Computed values

When the gas-phase reaction TaCl5 + NH3 → TaCl4(NH2) + HCl is calculated with transition-state theory on PBE0-D3(BJ) (remark: not checked against measurements; the barrier from the reactants' complex may be much higher), the log10(k_obs/s⁻¹) under pseudo-first-order conditions, 100 Pa co-reactant, 200 °C is -0.1, the log10(k_obs/s⁻¹) under pseudo-first-order conditions, 100 Pa co-reactant, 300 °C is 0.5 and the log10(k_obs/s⁻¹) under pseudo-first-order conditions, 100 Pa co-reactant, 400 °C is 0.8.
When the gas-phase reaction Ge(hfac)2 + H2O → Ge(OH)(hfac) + Hhfac (hfac: hexafluoroacetylacetonato) is calculated with transition-state theory on PBE0-D3(BJ) (remark: not checked against measurements; the saddle lies below the separated products; the reactants first form a complex; the barrier from the reactants' complex may be much higher), the log10(k_obs/s⁻¹) under pseudo-first-order conditions, 100 Pa co-reactant, 200 °C is 3.1, the log10(k_obs/s⁻¹) under pseudo-first-order conditions, 100 Pa co-reactant, 300 °C is 2.9 and the log10(k_obs/s⁻¹) under pseudo-first-order conditions, 100 Pa co-reactant, 400 °C is 2.8.
When the gas-phase reaction GaEt3 + HF → GaEt2F + C2H6 is calculated with transition-state theory on PBE0-D3(BJ) (remark: not checked against measurements; the barrier from the reactants' complex may be much higher), the log10(k_obs/s⁻¹) under pseudo-first-order conditions, 100 Pa co-reactant, 200 °C is 2.1, the log10(k_obs/s⁻¹) under pseudo-first-order conditions, 100 Pa co-reactant, 300 °C is 2.3 and the log10(k_obs/s⁻¹) under pseudo-first-order conditions, 100 Pa co-reactant, 400 °C is 2.4.
We ran transition-state theory on ωB97M-V//PBE0-D3(BJ) on the gas-phase reaction TaCl5 + HF → TaFCl4 + HCl (remark: not checked against measurements; the reactants first form a complex; the barrier from the reactants' complex may be much higher) and found that its log10(k_obs/s⁻¹) under pseudo-first-order conditions, 100 Pa co-reactant, 200 °C is 3.5, its log10(k_obs/s⁻¹) under pseudo-first-order conditions, 100 Pa co-reactant, 300 °C is 3.4 and its log10(k_obs/s⁻¹) under pseudo-first-order conditions, 100 Pa co-reactant, 400 °C is 3.4.
We ran transition-state theory on PBE0-D3(BJ) on the gas-phase reaction GaEt3 + H2S → GaEt2(SH) + C2H6 (remark: not checked against measurements; the barrier from the reactants' complex may be much higher) and found that its log10(k_obs/s⁻¹) under pseudo-first-order conditions, 100 Pa co-reactant, 200 °C is -0.4, its log10(k_obs/s⁻¹) under pseudo-first-order conditions, 100 Pa co-reactant, 300 °C is 0.1 and its log10(k_obs/s⁻¹) under pseudo-first-order conditions, 100 Pa co-reactant, 400 °C is 0.5.
We ran transition-state theory on CCSD(T)//PBE0-D3(BJ) on the gas-phase reaction MoMe6 + NH3 → MoMe5(NH2) + CH4 (remark: not checked against measurements; the barrier from the reactants' complex may be much higher) and found that its log10(k_obs/s⁻¹) under pseudo-first-order conditions, 100 Pa co-reactant, 200 °C is -7.0, its log10(k_obs/s⁻¹) under pseudo-first-order conditions, 100 Pa co-reactant, 300 °C is -5.4 and its log10(k_obs/s⁻¹) under pseudo-first-order conditions, 100 Pa co-reactant, 400 °C is -4.3.
When the gas-phase reaction ZrEt4 + H2S → ZrEt3(SH) + C2H6 is calculated with transition-state theory on CCSD(T)//PBE0-D3(BJ) (remark: not checked against measurements; the barrier from the reactants' complex may be much higher), the log10(k_obs/s⁻¹) under pseudo-first-order conditions, 100 Pa co-reactant, 200 °C is 0.4, the log10(k_obs/s⁻¹) under pseudo-first-order conditions, 100 Pa co-reactant, 300 °C is 0.6 and the log10(k_obs/s⁻¹) under pseudo-first-order conditions, 100 Pa co-reactant, 400 °C is 0.7.
We ran transition-state theory on ωB97M(2)//PBE0-D3(BJ) on the gas-phase reaction ZnI2 + HF → ZnFI + HI (remark: not checked against measurements; the saddle lies below the separated products; the barrier from the reactants' complex may be much higher) and found that its log10(k_obs/s⁻¹) under pseudo-first-order conditions, 100 Pa co-reactant, 200 °C is -3.1, its log10(k_obs/s⁻¹) under pseudo-first-order conditions, 100 Pa co-reactant, 300 °C is -1.8 and its log10(k_obs/s⁻¹) under pseudo-first-order conditions, 100 Pa co-reactant, 400 °C is -0.9.
When the gas-phase reaction Hf(MeCp)2Me(OMe) + H2O → Hf(MeCp)2Me(OH) + MeOH is calculated with transition-state theory on CCSD(T)//PBE0-D3(BJ) (remark: not checked against measurements; the barrier from the reactants' complex may be much higher), the log10(k_obs/s⁻¹) under pseudo-first-order conditions, 100 Pa co-reactant, 200 °C is -1.6, the log10(k_obs/s⁻¹) under pseudo-first-order conditions, 100 Pa co-reactant, 300 °C is -1.1 and the log10(k_obs/s⁻¹) under pseudo-first-order conditions, 100 Pa co-reactant, 400 °C is -0.7.
When the gas-phase reaction Ge(OMe)4 + H2S → Ge(OMe)3(SH) + MeOH is calculated with transition-state theory on PBE0-D3(BJ) (remark: not checked against measurements; the barrier from the reactants' complex may be much higher), the log10(k_obs/s⁻¹) under pseudo-first-order conditions, 100 Pa co-reactant, 200 °C is -4.6, the log10(k_obs/s⁻¹) under pseudo-first-order conditions, 100 Pa co-reactant, 300 °C is -3.3 and the log10(k_obs/s⁻¹) under pseudo-first-order conditions, 100 Pa co-reactant, 400 °C is -2.4.
When the gas-phase reaction Mn(EtCp)2 + NH3 → Mn(EtCp)(NH2) + EtCpH is calculated with transition-state theory on r2SCAN-D4//PBE0-D3(BJ) (remark: not checked against measurements; the functionals disagree widely; a ground state's spin is unsure; the products need a change of spin; the barrier from the reactants' complex may be much higher), the log10(k_obs/s⁻¹) under pseudo-first-order conditions, 100 Pa co-reactant, 200 °C is -14.8, the log10(k_obs/s⁻¹) under pseudo-first-order conditions, 100 Pa co-reactant, 300 °C is -11.8 and the log10(k_obs/s⁻¹) under pseudo-first-order conditions, 100 Pa co-reactant, 400 °C is -9.6.
When the gas-phase reaction Si5H12 + HF → Si(SiH3)3F + SiH4 is calculated with transition-state theory on r2SCAN-D4//PBE0-D3(BJ) (remark: not checked against measurements; the barrier from the reactants' complex may be much higher), the log10(k_obs/s⁻¹) under pseudo-first-order conditions, 100 Pa co-reactant, 200 °C is -12.5, the log10(k_obs/s⁻¹) under pseudo-first-order conditions, 100 Pa co-reactant, 300 °C is -9.5 and the log10(k_obs/s⁻¹) under pseudo-first-order conditions, 100 Pa co-reactant, 400 °C is -7.4.
We ran transition-state theory on ωB97M-V//PBE0-D3(BJ) on the gas-phase reaction Co(acac)(CO)2 + H2 → CoH(CO)2 + Hacac (acac: acetylacetonato) (remark: not checked against measurements; the saddle lies below the separated products; a ground state's spin is unsure; oxidative addition wasn't searched) and found that its log10(k_obs/s⁻¹) under pseudo-first-order conditions, 100 Pa co-reactant, 200 °C is -7.4, its log10(k_obs/s⁻¹) under pseudo-first-order conditions, 100 Pa co-reactant, 300 °C is -5.4 and its log10(k_obs/s⁻¹) under pseudo-first-order conditions, 100 Pa co-reactant, 400 °C is -4.0.
When the gas-phase reaction Ga(OMe)3 + H2S → Ga(OMe)2(SH) + MeOH is calculated with transition-state theory on CCSD(T)//PBE0-D3(BJ) (remark: not checked against measurements; the reactants first form a complex; the barrier from the reactants' complex may be much higher), the log10(k_obs/s⁻¹) under pseudo-first-order conditions, 100 Pa co-reactant, 200 °C is 3.6, the log10(k_obs/s⁻¹) under pseudo-first-order conditions, 100 Pa co-reactant, 300 °C is 3.4 and the log10(k_obs/s⁻¹) under pseudo-first-order conditions, 100 Pa co-reactant, 400 °C is 3.2.
When the gas-phase reaction HfH4 + H2S → HfH3(SH) + H2 is calculated with transition-state theory on ωB97M(2)//PBE0-D3(BJ) (remark: not checked against measurements; the reactants first form a complex; the barrier from the reactants' complex may be much higher), the log10(k_obs/s⁻¹) under pseudo-first-order conditions, 100 Pa co-reactant, 200 °C is 6.8, the log10(k_obs/s⁻¹) under pseudo-first-order conditions, 100 Pa co-reactant, 300 °C is 6.4 and the log10(k_obs/s⁻¹) under pseudo-first-order conditions, 100 Pa co-reactant, 400 °C is 6.1.
When the gas-phase reaction GaI3 + NH3 → GaI2(NH2) + HI is calculated with transition-state theory on PBE0-D3(BJ)//ωB97M-V (remark: not checked against measurements; the saddle lies below the separated products; the barrier from the reactants' complex may be much higher), the log10(k_obs/s⁻¹) under pseudo-first-order conditions, 100 Pa co-reactant, 200 °C is -4.0, the log10(k_obs/s⁻¹) under pseudo-first-order conditions, 100 Pa co-reactant, 300 °C is -2.7 and the log10(k_obs/s⁻¹) under pseudo-first-order conditions, 100 Pa co-reactant, 400 °C is -1.9.
When the gas-phase reaction Se(OtBu)2 + H2O → Se(OH)(OtBu) + tBuOH is calculated with transition-state theory on ωB97M-V//PBE0-D3(BJ) (remark: not checked against measurements; the barrier from the reactants' complex may be much higher), the log10(k_obs/s⁻¹) under pseudo-first-order conditions, 100 Pa co-reactant, 200 °C is -12.7, the log10(k_obs/s⁻¹) under pseudo-first-order conditions, 100 Pa co-reactant, 300 °C is -10.1 and the log10(k_obs/s⁻¹) under pseudo-first-order conditions, 100 Pa co-reactant, 400 °C is -8.2.
When the gas-phase reaction Ga(OtBu)3 + NH3 → Ga(NH2)(OtBu)2 + tBuOH is calculated with transition-state theory on r2SCAN-D4//PBE0-D3(BJ) (remark: not checked against measurements; the saddle lies below the separated products; the reactants first form a complex; the barrier from the reactants' complex may be much higher), the log10(k_obs/s⁻¹) under pseudo-first-order conditions, 100 Pa co-reactant, 200 °C is 5.5, the log10(k_obs/s⁻¹) under pseudo-first-order conditions, 100 Pa co-reactant, 300 °C is 4.9 and the log10(k_obs/s⁻¹) under pseudo-first-order conditions, 100 Pa co-reactant, 400 °C is 4.6.
When the gas-phase reaction PMe3 + HF → PMe2F + CH4 is calculated with transition-state theory on CCSD(T)//PBE0-D3(BJ) (remark: not checked against measurements; the barrier from the reactants' complex may be much higher), the log10(k_obs/s⁻¹) under pseudo-first-order conditions, 100 Pa co-reactant, 200 °C is -25.3, the log10(k_obs/s⁻¹) under pseudo-first-order conditions, 100 Pa co-reactant, 300 °C is -20.3 and the log10(k_obs/s⁻¹) under pseudo-first-order conditions, 100 Pa co-reactant, 400 °C is -16.7.
When the gas-phase reaction La(NEt2)3 + NH3 → La(NH2)(NEt2)2 + HNEt2 is calculated with transition-state theory on ωB97M-V//PBE0-D3(BJ) (remark: not checked against measurements; the saddle lies below the separated products; the reactants first form a complex; the barrier from the reactants' complex may be much higher), the log10(k_obs/s⁻¹) under pseudo-first-order conditions, 100 Pa co-reactant, 200 °C is 6.3, the log10(k_obs/s⁻¹) under pseudo-first-order conditions, 100 Pa co-reactant, 300 °C is 5.6 and the log10(k_obs/s⁻¹) under pseudo-first-order conditions, 100 Pa co-reactant, 400 °C is 5.1.
We ran transition-state theory on ωB97M(2)//PBE0-D3(BJ) on the gas-phase reaction TaCl5 + H2S → TaCl4(SH) + HCl (remark: not checked against measurements; the barrier from the reactants' complex may be much higher) and found that its log10(k_obs/s⁻¹) under pseudo-first-order conditions, 100 Pa co-reactant, 200 °C is -0.6, its log10(k_obs/s⁻¹) under pseudo-first-order conditions, 100 Pa co-reactant, 300 °C is 0.0 and its log10(k_obs/s⁻¹) under pseudo-first-order conditions, 100 Pa co-reactant, 400 °C is 0.5.
When the gas-phase reaction Ti(NEtMe)4 + HF → TiF(NEtMe)3 + HNEtMe is calculated with transition-state theory on PBE0-D3(BJ) (remark: not checked against measurements; the reactants first form a complex; the barrier from the reactants' complex may be much higher), the log10(k_obs/s⁻¹) under pseudo-first-order conditions, 100 Pa co-reactant, 200 °C is 5.9, the log10(k_obs/s⁻¹) under pseudo-first-order conditions, 100 Pa co-reactant, 300 °C is 5.2 and the log10(k_obs/s⁻¹) under pseudo-first-order conditions, 100 Pa co-reactant, 400 °C is 4.7.
When the gas-phase reaction WOF4 + NH3 → WOF3(NH2) + HF is calculated with transition-state theory on PBE0-D3(BJ) (remark: not checked against measurements; the barrier from the reactants' complex may be much higher), the log10(k_obs/s⁻¹) under pseudo-first-order conditions, 100 Pa co-reactant, 200 °C is -5.5, the log10(k_obs/s⁻¹) under pseudo-first-order conditions, 100 Pa co-reactant, 300 °C is -4.1 and the log10(k_obs/s⁻¹) under pseudo-first-order conditions, 100 Pa co-reactant, 400 °C is -3.0.
When the gas-phase reaction WCp2H2 + NH3 → WCp2H(NH2) + H2 is calculated with transition-state theory on ωB97M-V//PBE0-D3(BJ) (remark: not checked against measurements; the barrier from the reactants' complex may be much higher), the log10(k_obs/s⁻¹) under pseudo-first-order conditions, 100 Pa co-reactant, 200 °C is -25.9, the log10(k_obs/s⁻¹) under pseudo-first-order conditions, 100 Pa co-reactant, 300 °C is -20.8 and the log10(k_obs/s⁻¹) under pseudo-first-order conditions, 100 Pa co-reactant, 400 °C is -17.2.
We ran transition-state theory on ωB97M(2)//PBE0-D3(BJ) on the gas-phase reaction Mo(NMe2)4 + NH3 → Mo(NH2)(NMe2)3 + HNMe2 (remark: not checked against measurements; the barrier from the reactants' complex may be much higher) and found that its log10(k_obs/s⁻¹) under pseudo-first-order conditions, 100 Pa co-reactant, 200 °C is -3.7, its log10(k_obs/s⁻¹) under pseudo-first-order conditions, 100 Pa co-reactant, 300 °C is -2.6 and its log10(k_obs/s⁻¹) under pseudo-first-order conditions, 100 Pa co-reactant, 400 °C is -1.8.
We ran transition-state theory on PBE0-D3(BJ) on the gas-phase reaction TiCp2Cl2 + H2 → TiCpHCl2 + CpH (remark: not checked against measurements) and found that its log10(k_obs/s⁻¹) under pseudo-first-order conditions, 100 Pa co-reactant, 200 °C is -14.2, its log10(k_obs/s⁻¹) under pseudo-first-order conditions, 100 Pa co-reactant, 300 °C is -11.0 and its log10(k_obs/s⁻¹) under pseudo-first-order conditions, 100 Pa co-reactant, 400 °C is -8.7.
When the gas-phase reaction Ir(hfac)(chd) + H2 → IrH(chd) + Hhfac (chd: 1,3-cyclohexadiene, hfac: hexafluoroacetylacetonato) is calculated with transition-state theory on ωB97M-V//PBE0-D3(BJ) (remark: not checked against measurements; the saddle lies below the separated products; oxidative addition wasn't searched), the log10(k_obs/s⁻¹) under pseudo-first-order conditions, 100 Pa co-reactant, 200 °C is -8.4, the log10(k_obs/s⁻¹) under pseudo-first-order conditions, 100 Pa co-reactant, 300 °C is -5.0 and the log10(k_obs/s⁻¹) under pseudo-first-order conditions, 100 Pa co-reactant, 400 °C is -3.4.
We ran transition-state theory on r2SCAN-D4//PBE0-D3(BJ) on the gas-phase reaction Ru(EtCp)Et(CO)2 + NH3 → Ru(EtCp)(NH2)(CO)2 + C2H6 (remark: not checked against measurements; the barrier from the reactants' complex may be much higher) and found that its log10(k_obs/s⁻¹) under pseudo-first-order conditions, 100 Pa co-reactant, 200 °C is -20.0, its log10(k_obs/s⁻¹) under pseudo-first-order conditions, 100 Pa co-reactant, 300 °C is -16.0 and its log10(k_obs/s⁻¹) under pseudo-first-order conditions, 100 Pa co-reactant, 400 °C is -13.2.
When the gas-phase reaction Ta(NtBu)(NMe2)3 + HF → Ta(NtBu)F(NMe2)2 + HNMe2 is calculated with transition-state theory on r2SCAN-D4//PBE0-D3(BJ) (remark: not checked against measurements; the reactants first form a complex; the barrier from the reactants' complex may be much higher), the log10(k_obs/s⁻¹) under pseudo-first-order conditions, 100 Pa co-reactant, 300 °C is 6.3 and the log10(k_obs/s⁻¹) under pseudo-first-order conditions, 100 Pa co-reactant, 400 °C is 5.8.
We ran transition-state theory on ωB97M-V//PBE0-D3(BJ) on the gas-phase reaction RuF3 + NH3 → RuF2(NH2) + HF (remark: not checked against measurements; the saddle lies below the separated products; unsure, as CCSD(T) disagrees; a ground state's spin is unsure; the reactants first form a complex; the products need a change of spin; the barrier from the reactants' complex may be much higher; at the collision or kT/h limit) and found that its log10(k_obs/s⁻¹) under pseudo-first-order conditions, 100 Pa co-reactant, 200 °C is 7.0.
We ran transition-state theory on ωB97M(2)//PBE0-D3(BJ) on the gas-phase reaction POCl3 + NH3 → POCl2(NH2) + HCl (remark: not checked against measurements; the barrier from the reactants' complex may be much higher) and found that its log10(k_obs/s⁻¹) under pseudo-first-order conditions, 100 Pa co-reactant, 200 °C is -9.0, its log10(k_obs/s⁻¹) under pseudo-first-order conditions, 100 Pa co-reactant, 300 °C is -6.9 and its log10(k_obs/s⁻¹) under pseudo-first-order conditions, 100 Pa co-reactant, 400 °C is -5.5.
We ran transition-state theory on PBE0-D3(BJ) on the gas-phase reaction SiH3Me + NH3 → SiH3(NH2) + CH4 (remark: not checked against measurements; the barrier from the reactants' complex may be much higher) and found that its log10(k_obs/s⁻¹) under pseudo-first-order conditions, 100 Pa co-reactant, 200 °C is -18.3, its log10(k_obs/s⁻¹) under pseudo-first-order conditions, 100 Pa co-reactant, 300 °C is -14.6 and its log10(k_obs/s⁻¹) under pseudo-first-order conditions, 100 Pa co-reactant, 400 °C is -11.9.